First-principles data

| formula | symmetry | case | theory | remark | result |
|---|---|---|---|---|---|
| MoNi2Al | P4/mmm | on the lattice of MoRu2Al | vdW-DF-C09 | - | DOS near EF (about ±0.2 eV) 1.102 states/eV per atom; avg. Fermi velocity vF 3.099 10⁵ m/s |
| AuCa2 | Cmce | - | PET-OMat-S (machine-learned potential) | without LO-TO splitting | highest-frequency Γ mode without LO–TO splitting 166 cm-1 |
| Ga4In3Sb7 | R3m | - | PBEsol | - | theoretical band gap 0.00 eV |
| CaO3Ta | R3c | - | MACE-MPA-0 (machine-learned potential) | - | Hill-averaged shear modulus GH 53.41 GPa; polycrystalline Young's modulus (Hill) 145.4 GPa; stiffness matrix element C11 273.4 GPa; stiffness matrix element C12 160.1 GPa; stiffness matrix element C13 146.6 GPa; stiffness matrix element C33 175.8 GPa |
| Pb3Sn2SeTe4 | R3m | - | LDA | doubtful: it includes the strain energy of another functional's geometry | E_form -0.36 eV/atom |
| Mn5Mo | C2/m | - | PET-OMat-S (machine-learned potential) | without LO-TO splitting | highest-frequency Γ mode without LO–TO splitting 281 cm-1 |
| GaAl2B2P5 | R3m | - | PET-MAD-S 1.6 (machine-learned potential) | - | compression modulus 104 GPa |
| scandium tantalate | P21/c | - | PBEsol | - | E_form -3.26 eV/atom |